BaIrZnIn (R3m), neutral Ba interstitial, 32-atom cell / r2SCAN+rVV10 / density of states within about 0.4 eV of the Fermi level 0.562 states/eV per atom
TiMo5PtAl (Pmm2), neutral Pt vacancy, 32-atom cell, from the pure elements / r2SCAN+D3(BJ)-ATM / defect formation energy 4.3 eV
CrGaSe3 (Cc), Ti substituting for Cr, 1 of 6 replaced / HSE06 / theoretical gap between filled and empty levels 1.266 eV / net spin moment of the cell 16 μB / largest spin moment on one atom 3.163 μB
Co2AgCu2 (R3m), Al substituting for Cu (next to 6 Co and 6 Cu), 1 in 14 / PBEsol / density of states within about 0.4 eV of the Fermi level 0.905 states/eV per atom / spin polarisation near the Fermi level -62.09 % / largest spin moment on one atom 1.654 μB